Simulation summary

A (110) slab of zinc-blende aluminium phosphide (d_slab = 11.7 Å) was studied in r2SCAN, where its electron affinity (EA) equals 4.39 eV.